DFT results

Formula	System	Method	Remark	Arrhenius E$_a$ for molecular desorption at 250 °C [eV]	log10 of the rate constant for non-dissociative desorption in s⁻¹ at 150 °C	log10 of the rate constant for non-dissociative desorption in s⁻¹ at 250 °C	log10 of the rate constant for non-dissociative desorption in s⁻¹ at 350 °C
amorphous SiO$_2$ with 4.1 OH/nm²	(cyclopentadienyl)indium adsorbed on a full inhibitor layer of (dimethylamino)trimethylsilane (bound by SiMe3(NMe2) + H* → SiC3H9* + C2H7N; 2.8 per nm²), supercell area of 1.45 nm²	transition-state theory on HSE06-D3(BJ)//r2SCAN+rVV10	not checked against measurements; one patch of a glass that a learned potential made; the slab has a lower form; with estimated vibrations	0.37	11.7	12.6	13.1